DFT results

HfZrO4 [Pc], Sc atom occupying a Hf lattice site (ScHf), polar orthorhombic phase, Hf and Zr in alternate (001) planes, charge 0, spin 1/2, about C1 symmetry, nucleus: Zr with 7 O at 2.02 to 2.27 Å, 2.27 Å from the atom with the most spin / r²SCAN on HSE06 geometries (remark: a lower, rearranged state exists) / ⁹¹Zr nuclear quadrupole coupling constant (NQCC) -32.6 MHz / net spin within the atom's Voronoi cell -0.010 electrons
monoclinic ZrO2 [P21/c], F on O's site next to F on O's site, charge +1, spin 1/2, on the O site with 3 Zr at a mean 2.09 Å and the O site with 3 Zr at a mean 2.09 Å, about C1 symmetry, nucleus: Zr with 7 O at 2.05 to 2.25 Å, 3.34 Å from the atom with the most spin / PBEsol on HSE06 geometries (remark: not checked against measurements) / ⁹¹Zr nuclear quadrupole coupling constant (NQCC) -29.4 MHz
α-Al2O3 [R-3c], Mg-Zr pair (MgAl–ZrAl), charge +1, spin 1/2, about C1 symmetry, nucleus: Zr with 6 O at 1.98 to 2.18 Å, part of the defect, 4.33 Å from the atom with the most spin / DD-PBE0 on HSE06 geometries / ⁹¹Zr nuclear quadrupole coupling constant (NQCC) -36.7 MHz / net spin within the atom's Voronoi cell 0.000 electrons
ZrSiO4 [I41/amd], Al on Si's site next to N on O's site, charge +3, spin 1/2, about C1 symmetry, nucleus: Zr with 8 O at 2.08 to 2.65 Å, 3.44 Å from the atom with the most spin / r²SCAN on HSE06 geometries / ⁹¹Zr nuclear quadrupole coupling constant (NQCC) -42.5 MHz / net spin within the atom's Voronoi cell 0.014 electrons
wurtzite AlN [P63mc], Sc on Al's site next to Zr on Al's site, charge 0, spin 1/2, about C1 symmetry, nucleus: Zr with 4 N at 2.04 to 2.12 Å, part of the defect and with the most spin / DD-PBE0 on HSE06 geometries (remark: not checked against measurements) / ⁹¹Zr nuclear quadrupole coupling constant (NQCC) 33.1 MHz
cubic Y2O3, Ca-Zr pair (CaY–ZrY), charge -1, spin 1/2, on the Y site with 6 O at a mean 2.28 Å and the Y site with 6 O at a mean 2.28 Å, about C1 symmetry, nucleus: Zr with 6 O at 2.14 to 2.29 Å, part of the defect and with the most spin / r²SCAN on HSE06 geometries (remark: not checked against measurements) / ⁹¹Zr nuclear quadrupole coupling constant (NQCC) -24.7 MHz